Relaxed structures from a DFT study of O on As's site at the Al core of the 90° Shockley partial in AlAs (F-43m)

They can include metastable forms and reference structures, such as a clean host or a free molecule. Learned potentials proposed many of the starting structures, and made any amorphous part.

The defect in the dipole's cell (Al288As287O, charge -1), relaxed in r2SCAN:
576
Lattice="19.6482 -19.728 0.0167 22.0094 19.728 -0.0284 0 0 16.0645" pbc="T T T"
As 20.456 -16.851 0.025
Al 22.755 -16.028 0.025
As 15.689 -13.565 0.024
As 22.643 -13.567 0.014
Al 18.011 -12.739 0.021
Al 24.934 -12.72 0.006
As 10.99 -10.289 0.027
As 17.981 -10.268 0.013
Al 20.305 -9.451 0.009
As 20.336 -6.985 0.007
Al 29.492 -6.276 0.014
Al 15.701 -6.173 0.006
Al 22.66 -6.159 0.002
Al 8.607 -6.139 0.01
As 29.514 -3.857 0.004
As 8.514 -3.677 0.011
As 22.782 -3.697 -0.003
As 36.23 -3.718 0.049
Al 3.824 -2.861 0.019
Al 18.198 -2.827 0.037
As 38.197 -0.412 0.007
Al 1.127 0.419 0.027
Al 8.028 0.411 0.049
Al 20.808 0.441 0.032
As 35.476 2.83 0.028
As 21.193 2.883 0
As 14.455 2.992 0.003
Al 23.538 3.706 -0.006
Al 37.793 3.691 0.01
Al 16.71 3.82 -0.008
As 30.667 6.078 0.028
As 16.768 6.249 -0.001
As 23.644 6.169 -0.002
Al 32.999 6.942 0.015
Al 19.068 7.036 -0.004
Al 25.981 6.973 0.001
As 26.006 9.443 0.001
As 19.074 9.484 0.004
Al 14.458 10.259 0.018
Al 21.377 10.301 -0.003
Al 28.333 10.264 0.011
As 28.3 12.736 -0.003
As 21.328 12.758 -0.002
Al 16.694 13.562 0.016
Al 23.636 13.575 -0.006
As 23.524 16.033 -0.012
Al 18.852 16.863 0.004
Al 31.766 -2.954 0.112
As 31.458 -0.587 0.103
As 3.472 -0.413 0.08
As 18.421 -0.372 0.103
Al 35.815 0.351 0.108
Al 30.671 3.575 0.067
As 14.417 12.701 0.054
Al 14.284 0.607 0.616
Al 11.804 0.567 1.434
As 12.099 -3.701 1.858
Al 24.359 0.416 1.928
As 11.044 2.9 1.915
As 16.994 -16.846 2.035
Al 19.301 -16.019 2.033
As 19.186 -13.556 2.026
As 26.091 -13.539 1.998
Al 14.484 -12.779 2.033
Al 21.496 -12.739 2.021
As 14.48 -10.29 2.022
As 21.454 -10.277 2.016
As 28.352 -10.283 1.995
Al 9.814 -9.451 2.038
Al 16.813 -9.459 2.023
Al 23.762 -9.455 2.013
Al 30.667 -9.514 2.007
As 30.649 -7.087 2.005
As 9.793 -6.961 2.028
As 16.853 -6.978 2.023
As 23.779 -6.999 2.01
Al 12.134 -6.186 1.96
Al 19.196 -6.163 2.017
Al 26.091 -6.194 2.003
As 5.046 -3.671 2.035
As 19.325 -3.698 2.02
As 26.17 -3.738 1.999
Al 14.499 -3.341 1.984
Al 21.671 -2.857 2.003
Al 28.479 -2.934 1.998
As 28.808 -0.489 2.01
As 21.984 -0.406 1.992
Al 39.345 0.422 1.997
As 4.263 2.872 2.011
As 17.771 2.941 2.008
As 24.701 2.866 1.989
Al 27.086 3.644 1.986
Al 34.224 3.553 2.046
Al 6.533 3.74 1.98
Al 20.087 3.736 2.007
Al 13.282 3.838 1.961
As 27.148 6.123 2.002
As 34.163 6.066 2.018
As 20.187 6.192 2.007
As 13.318 6.262 1.999
Al 29.498 6.921 2.037
Al 8.738 7.006 1.96
Al 15.621 7.033 2.009
Al 22.502 7.011 2.005
As 29.506 9.413 2.02
As 15.618 9.47 2.02
As 22.53 9.472 2.007
Al 17.914 10.293 2.011
Al 24.849 10.291 2.007
As 17.865 12.741 2.012
As 24.818 12.757 2.005
Al 20.157 13.571 2.006
Al 27.137 13.592 2.008
As 20.041 16.023 1.997
Al 22.329 16.856 1.994
As 22.026 19.311 1.997
Al 32.916 -6.201 2.078
As 32.866 -3.76 2.143
Al 7.367 -2.792 2.059
Al 35.108 -2.802 2.059
As 34.59 -0.428 2.057
O 15.408 0.259 2.139
Al 4.681 0.426 2.06
Al 17.221 0.547 2.068
As 31.808 2.732 2.116
As 7.074 -0.344 2.167
Al 31.219 0.303 2.291
As 12.012 -0.456 3.682
Al 14.359 0.437 3.72
Al 27.663 0.394 3.92
Al 35.916 0.381 3.885
As 14.373 2.895 3.944
Al 9.924 3.769 3.942
As 20.466 -16.848 4.04
Al 22.767 -16.024 4.037
As 15.7 -13.56 4.036
As 22.648 -13.566 4.028
Al 18.019 -12.736 4.033
Al 24.947 -12.746 4.018
As 10.991 -10.295 4.042
As 17.986 -10.269 4.028
As 24.896 -10.294 4.017
Al 20.308 -9.452 4.024
Al 27.201 -9.497 4.006
Al 13.316 -9.433 4.024
As 27.188 -7.06 4.01
As 20.338 -6.989 4.022
As 13.326 -6.936 4.003
Al 29.505 -6.335 4.011
Al 22.658 -6.161 4.016
Al 15.68 -6.142 4.021
Al 8.68 -6.022 4.046
As 29.492 -3.924 3.986
As 22.769 -3.703 4.015
As 36.277 -3.729 4.024
As 15.767 -3.621 4.028
As 8.721 -3.497 4.043
Al 3.806 -2.869 4.034
Al 25.094 -2.884 4.003
Al 11.198 -2.781 3.965
Al 18.176 -2.819 3.993
As 3.483 -0.415 4.025
As 18.427 -0.365 4.008
As 25.351 -0.428 3.99
As 38.272 -0.41 4.018
Al 1.154 0.425 4.016
Al 20.828 0.445 3.982
As 28.218 2.82 4.027
As 35.504 2.844 4.037
As 21.205 2.888 4.007
As 7.629 2.981 4.005
Al 23.547 3.709 3.994
Al 37.813 3.701 4.013
Al 16.654 3.761 4.011
As 9.889 6.215 3.957
As 16.739 6.205 4.021
As 23.655 6.176 4.006
Al 32.999 6.934 4.023
Al 12.178 7.026 4.01
Al 19.046 7.011 4.016
Al 25.991 6.991 4.003
As 12.164 9.459 4.014
As 19.063 9.463 4.015
As 26.028 9.468 4.011
Al 14.466 10.26 4.028
Al 21.367 10.289 4.015
Al 28.359 10.307 4.019
As 14.437 12.697 4.043
As 21.322 12.746 4.012
As 28.361 12.8 4.013
Al 16.716 13.553 4.022
Al 23.628 13.567 4.011
As 23.512 16.024 4.004
Al 18.892 16.862 4.01
Al 30.652 3.569 4.105
As 30.659 6.07 4.067
Al 31.714 -3.032 4.189
Al 8.151 0.578 4.242
As 31.237 -0.621 4.711
Al 10.509 0.557 5.364
As 28.917 -0.617 5.758
As 34.906 -0.453 5.942
As 11.022 2.911 5.934
As 19.186 -13.555 6.044
As 26.089 -13.534 6.037
Al 14.523 -12.735 6.041
Al 21.498 -12.739 6.038
As 14.497 -10.259 6.03
As 21.454 -10.276 6.035
As 28.354 -10.284 6.014
Al 23.763 -9.454 6.023
Al 30.662 -9.497 6.04
Al 9.831 -9.42 6.046
Al 16.824 -9.434 6.029
As 30.651 -7.062 6.041
As 16.856 -6.958 6.023
As 23.778 -6.999 6.025
As 9.84 -6.922 6.045
Al 26.093 -6.208 6.019
Al 12.184 -6.08 6.037
Al 19.194 -6.142 6.019
As 26.165 -3.756 6.015
As 5.023 -3.698 6.033
As 19.299 -3.677 6.006
As 12.251 -3.59 6.041
Al 28.486 -3.032 5.982
Al 21.649 -2.851 6.011
Al 35.148 -2.916 6.031
Al 7.333 -2.807 6.039
As 21.947 -0.398 5.995
As 15.019 -0.309 6.039
Al 24.287 0.444 5.989
Al 39.391 0.433 6.009
As 4.253 2.879 6.032
As 17.761 2.887 6.015
As 24.676 2.888 6.013
Al 6.531 3.744 6.029
Al 13.301 3.713 5.981
Al 20.075 3.717 6.017
Al 27.042 3.699 6
Al 34.312 3.679 6.048
As 13.317 6.169 5.994
As 20.185 6.178 6.021
As 27.138 6.166 6.022
As 34.209 6.151 6.034
Al 8.741 6.999 5.977
Al 15.604 7.009 6.029
Al 22.501 7 6.016
Al 29.488 6.964 6.045
As 15.612 9.453 6.034
As 22.526 9.462 6.021
As 29.515 9.45 6.031
Al 17.913 10.271 6.024
Al 24.845 10.279 6.02
As 17.875 12.718 6.019
As 24.807 12.742 6.018
Al 20.164 13.565 6.024
Al 27.125 13.572 6.017
As 20.056 16.021 6.018
Al 22.345 16.86 6.02
As 22.083 19.323 6.021
As 16.993 -16.843 6.055
Al 19.304 -16.018 6.051
Al 32.951 -6.272 6.082
As 32.921 -3.839 6.136
Al 14.635 -2.75 6.069
As 6.819 -0.397 6.081
Al 4.529 0.419 6.063
Al 17.386 0.438 6.089
As 31.973 2.815 6.14
Al 32.657 0.428 6.404
As 10.258 -0.414 7.678
As 25.512 -0.409 7.928
Al 27.916 0.413 7.858
Al 35.979 0.388 7.941
As 22.654 -13.555 8.047
Al 24.945 -12.703 8.033
As 17.981 -10.255 8.044
As 24.909 -10.252 8.033
Al 27.222 -9.456 8.021
Al 13.326 -9.438 8.041
Al 20.305 -9.437 8.039
As 13.367 -6.961 8.018
As 20.331 -6.969 8.034
As 27.233 -7.003 8.029
Al 29.548 -6.217 8.043
Al 15.703 -6.128 8.036
Al 22.656 -6.149 8.029
As 29.608 -3.754 8.032
As 36.284 -3.779 8.031
As 15.834 -3.664 8.02
As 22.771 -3.683 8.021
Al 25.105 -2.858 8.008
Al 10.837 -2.793 7.953
Al 18.196 -2.847 8.036
As 18.575 -0.41 8.04
As 38.299 -0.425 8.021
Al 20.889 0.442 8.022
As 7.659 2.874 8.019
As 21.204 2.892 8.028
As 28.248 2.855 7.983
As 14.441 3.02 8.016
Al 23.539 3.721 8.023
Al 37.82 3.705 8.041
Al 9.917 3.752 7.95
Al 16.718 3.784 8.03
As 9.879 6.196 7.979
As 16.769 6.224 8.033
As 23.645 6.18 8.031
Al 12.184 6.975 8.006
Al 19.065 7.028 8.033
Al 25.979 6.986 8.034
Al 32.999 6.959 8.038
As 12.169 9.414 8.015
As 19.072 9.477 8.036
As 26.006 9.453 8.035
Al 14.465 10.235 8.049
Al 21.377 10.295 8.033
Al 28.334 10.272 8.041
As 28.303 12.741 8.031
As 21.33 12.751 8.034
Al 16.725 13.505 8.03
Al 23.639 13.571 8.031
As 23.53 16.029 8.029
Al 18.894 16.839 8.028
As 20.468 -16.847 8.062
Al 22.764 -16.019 8.056
As 15.695 -13.556 8.056
Al 18.017 -12.727 8.051
As 10.994 -10.274 8.059
Al 8.611 -6.133 8.056
As 8.524 -3.676 8.056
Al 3.83 -2.863 8.057
As 3.503 -0.411 8.116
Al 1.164 0.425 8.08
Al 7.968 0.403 8.072
As 35.498 2.832 8.059
Al 30.655 3.621 8.087
As 30.66 6.11 8.053
As 14.435 12.674 8.08
Al 31.932 -3.018 8.204
Al 14.005 0.626 8.225
As 32.495 -0.613 8.694
Al 11.698 0.597 9.38
As 34.759 -0.605 9.829
As 12.263 -3.583 9.896
As 28.798 -0.472 9.917
As 26.086 -13.529 10.027
As 21.455 -10.265 10.047
As 28.348 -10.284 10.025
Al 30.665 -9.532 10.036
Al 23.765 -9.442 10.043
As 30.646 -7.101 10.037
As 23.782 -6.983 10.038
Al 26.098 -6.18 10.032
Al 12.189 -6.068 9.991
Al 19.188 -6.146 10.049
As 26.18 -3.717 10.02
Al 28.497 -2.932 10.025
Al 14.695 -2.795 10.023
Al 21.661 -2.848 10.034
As 22.012 -0.399 10.022
Al 24.372 0.429 9.969
Al 39.349 0.433 10.044
As 4.255 2.87 10.046
As 11 2.915 9.953
As 17.784 2.889 10.042
As 24.703 2.88 10.02
Al 20.088 3.725 10.044
Al 27.079 3.667 10.026
Al 6.517 3.752 10.005
Al 13.261 3.787 10.006
As 27.152 6.143 10.035
As 34.158 6.077 10.041
As 13.318 6.221 10.036
As 20.188 6.184 10.043
Al 8.736 7.005 9.986
Al 15.619 7.004 10.044
Al 22.502 7.008 10.043
As 29.521 9.444 10.049
As 22.529 9.47 10.045
Al 17.913 10.276 10.048
Al 24.848 10.289 10.045
As 24.816 12.755 10.044
Al 20.159 13.56 10.044
Al 27.137 13.589 10.044
As 20.044 16.017 10.042
Al 22.333 16.855 10.034
As 22.03 19.312 10.042
As 17.004 -16.84 10.069
Al 19.313 -16.011 10.068
As 19.189 -13.548 10.058
Al 14.486 -12.77 10.063
Al 21.5 -12.729 10.053
As 14.481 -10.282 10.053
Al 9.833 -9.41 10.07
Al 16.811 -9.438 10.054
As 16.848 -6.961 10.054
As 9.844 -6.914 10.059
Al 32.937 -6.308 10.129
As 5.043 -3.674 10.073
As 19.315 -3.682 10.053
Al 35.149 -3.035 10.055
Al 7.365 -2.797 10.098
As 15.266 -0.401 10.103
Al 4.682 0.425 10.108
Al 17.54 0.431 10.074
As 31.767 2.782 10.139
Al 34.206 3.571 10.056
Al 29.498 6.955 10.068
As 15.619 9.445 10.055
As 17.867 12.726 10.055
As 32.895 -3.883 10.238
As 7.065 -0.346 10.217
Al 31.057 0.401 10.377
As 11.842 -0.4 11.709
Al 27.711 0.385 11.928
As 24.891 -10.291 12.047
Al 27.197 -9.498 12.038
As 27.183 -7.058 12.039
As 13.337 -6.918 12.029
Al 29.5 -6.334 12.04
Al 22.653 -6.153 12.048
As 29.489 -3.919 12.014
As 22.763 -3.691 12.047
Al 25.092 -2.874 12.032
Al 11.202 -2.763 11.957
As 25.378 -0.418 12.022
As 38.133 -0.416 11.987
Al 35.742 0.405 11.998
As 14.358 2.864 12.006
As 21.222 2.887 12.047
As 35.466 2.856 12.05
As 7.597 3.003 12.037
Al 16.649 3.71 12.044
Al 23.559 3.709 12.039
Al 37.806 3.691 12.039
Al 9.894 3.782 11.979
As 9.879 6.223 11.99
As 23.663 6.175 12.043
Al 12.18 7.002 12.043
Al 25.998 6.989 12.047
As 12.163 9.438 12.044
As 26.033 9.466 12.047
As 28.367 12.799 12.045
Al 23.623 13.565 12.048
As 23.504 16.023 12.046
Al 18.87 16.858 12.042
As 20.467 -16.848 12.077
Al 22.767 -16.024 12.074
As 15.69 -13.569 12.065
As 22.646 -13.566 12.061
Al 18.012 -12.737 12.064
Al 24.945 -12.743 12.051
As 10.997 -10.283 12.07
As 17.981 -10.267 12.058
Al 13.319 -9.413 12.052
Al 20.303 -9.444 12.057
As 20.331 -6.978 12.057
Al 15.686 -6.109 12.061
Al 8.687 -6.018 12.069
As 36.265 -3.748 12.103
As 15.79 -3.636 12.078
As 8.724 -3.5 12.074
Al 3.798 -2.87 12.069
Al 18.174 -2.831 12.06
As 3.478 -0.415 12.075
As 18.572 -0.393 12.121
Al 1.142 0.423 12.069
Al 14.118 0.403 12.137
Al 20.916 0.435 12.067
As 28.223 2.822 12.051
Al 30.637 3.621 12.148
As 30.654 6.108 12.095
As 16.736 6.166 12.052
Al 32.999 6.948 12.056
Al 19.037 6.999 12.05
As 19.056 9.455 12.057
Al 14.468 10.226 12.069
Al 21.361 10.284 12.052
Al 28.363 10.309 12.054
As 14.442 12.655 12.107
As 21.315 12.743 12.055
Al 16.713 13.528 12.07
Al 31.71 -3.028 12.222
Al 8.089 0.606 12.31
As 31.207 -0.615 12.616
Al 10.418 0.608 13.408
As 28.894 -0.635 13.795
As 28.346 -10.29 14.047
Al 26.08 -6.214 14.049
As 26.143 -3.763 14.041
As 12.248 -3.59 14.048
Al 28.466 -3.051 14.026
Al 39.269 0.415 14.037
As 11.011 2.939 13.966
Al 13.303 3.704 14.027
Al 20.074 3.711 14.049
As 13.316 6.162 14.043
Al 8.737 6.995 14.013
Al 27.124 13.567 14.045
As 22 19.323 14.038
As 16.97 -16.85 14.082
Al 19.288 -16.028 14.081
As 19.175 -13.563 14.074
As 26.083 -13.531 14.073
Al 14.522 -12.735 14.075
Al 21.489 -12.746 14.07
As 14.498 -10.26 14.055
As 21.446 -10.283 14.064
Al 23.755 -9.462 14.055
Al 30.654 -9.503 14.062
Al 9.832 -9.425 14.079
Al 16.825 -9.438 14.068
As 30.631 -7.074 14.07
As 16.861 -6.964 14.056
As 23.766 -7.007 14.053
As 9.841 -6.926 14.072
Al 32.925 -6.269 14.118
Al 12.183 -6.081 14.052
Al 19.196 -6.14 14.069
As 5.015 -3.704 14.063
As 19.303 -3.673 14.076
Al 21.657 -2.851 14.063
Al 35.086 -2.91 14.099
Al 7.322 -2.815 14.057
Al 14.634 -2.761 14.089
As 34.821 -0.452 14.053
As 21.973 -0.4 14.1
Al 4.529 0.415 14.116
Al 17.375 0.432 14.111
Al 24.33 0.426 14.069
As 31.959 2.842 14.135
As 4.25 2.875 14.071
As 17.759 2.882 14.059
As 24.688 2.876 14.054
Al 27.06 3.669 14.056
Al 34.286 3.685 14.093
Al 6.522 3.75 14.07
As 27.146 6.144 14.06
As 20.184 6.173 14.053
As 34.209 6.156 14.063
Al 15.603 7.003 14.054
Al 22.501 6.995 14.05
Al 29.491 6.959 14.095
As 15.611 9.446 14.078
As 29.516 9.446 14.068
As 22.526 9.458 14.055
Al 17.906 10.28 14.065
Al 24.845 10.275 14.053
As 17.861 12.732 14.08
As 24.806 12.738 14.05
Al 20.15 13.576 14.06
As 20.03 16.035 14.059
Al 22.321 16.866 14.052
As 32.869 -3.843 14.18
As 6.816 -0.408 14.161
Al 32.546 0.431 14.346
As 15.005 -0.329 14.352
As 10.367 -0.373 15.74
Al 10.81 -2.787 15.914
Al 28.023 0.344 15.946
As 13.356 -6.98 16.042
As 25.555 -0.423 15.999
As 28.271 2.811 16.031
Al 9.928 3.757 15.993
As 9.881 6.2 16.019
Al 12.178 6.999 16.036
As 12.164 9.434 16.045
As 24.891 -10.275 16.066
Al 13.325 -9.46 16.068
Al 27.201 -9.487 16.055
As 27.188 -7.049 16.06
As 15.82 -3.669 16.063
Al 25.111 -2.858 16.051
As 7.671 2.876 16.052
